DFT results

Cu4SnSiO8 (P2/m), -1.5% equibiaxial strain in (001) / PBE / longest center-to-vertex distance in the Sn coordination polyhedron: 2.219 Å / out-of-plane strain normal to (001): 1.188 %
Bi2RuAlO6 (P4/mmm) / r2SCAN / magnetic moment per atom: 0.1 μ_B/atom
corundum-type In2O3 (R-3c), -1% biaxial strain in the (0001) plane / HSE06@PBE / computed energy band gap: 2.5 eV [expt.: unstrained In2O3 (corundum type, R-3c): band gap = 3.0 eV (approximate)]
Ba6AgIn (P-6m2), pressure: 1.5 GPa / PBE+SOC / average DOS within approximately ±0.2 eV of the Fermi level: 1.351 states/eV per atom
Y2PdInGe4 (P4/mmm) / LAK (remark: doubtful: it includes the strain energy of another functional's geometry) / heat of formation: -0.3 eV atom⁻¹
RbLiTa2O6 (Amm2), -2% equibiaxial strain in (001) / PBE (remark: doubtful) / hole effective mass (harmonic mean over directions): 1.775 m_0
ZrSi (Fm-3m) / PBEsol / isotropic aggregate V_P: 5.973 km s⁻¹ / shear sound speed (polycrystalline): 3.042 km s⁻¹ / Debye temperature from elastic constants: 379.8 K
MnFeCoNi5 (Pmm2), +2.4% equibiaxial strain in (001) / MEAM (force field) / volume per atom: 12 Å^3/atom
RbBi2 (Fd-3m) / PET-OMat-S (machine-learned potential) / bulk modulus B_0: 31 GPa
YSc2In2N5 (Cm), +2% equibiaxial strain in (001), other strain components zero / PBEsol / average nearest-neighbor distance: 2.275 Å / shortest Y nearest-neighbour distance: 2.341 Å / longest center-to-vertex distance in the Y coordination polyhedron: 2.417 Å
W (Fm-3m) / PET-OMAD-S (machine-learned potential) (remark: doubtful: the cell is unstable against strain in DFT) / elastic stiffness coefficient c11: 146.0 GPa / elastic stiffness coefficient c12: 375.0 GPa / elastic stiffness coefficient c44: -41.06 GPa
Ge2BiSbSe5 (Cm) / PBEsol (remark: doubtful: the gap is so narrow that the bands may be crossed or inverted) / computed smallest valence-to-conduction band gap at the same k-point: 0.140 eV
MnFeNi6 (P4/mmm), +1.6% equibiaxial strain in (001), other strain components zero / LDA / average DOS within approximately ±0.4 eV of the Fermi level: 1.044 states/eV per atom / degree of spin polarisation around E_F: -11.89 % / maximum atom-resolved spin moment: 2.920 μB / strain energy per atom: 8.193 meV atom⁻¹ / avg. in-plane stress (+ = tension): 7.612 GPa
Si2CGe (R3m), +0.5% biaxial strain in the (0001) plane / PBE / lattice parameter a: 3.476 Å / c-axis length: 17.81 Å / ρ_calc: 3.764 g/cm3 / average nearest-neighbor distance: 2.048 Å / shortest C nearest-neighbour distance: 1.915 Å / longest center-to-vertex distance in the C coordination polyhedron: 2.078 Å
NbMoSe4, sheet, in-plane ε_xx = ε_yy = -1.6% / PBE / WF: 5.4 eV
Bi2Sb2Se3Te3 (C2/m) / LDA / volume per atom: 30 Å^3/atom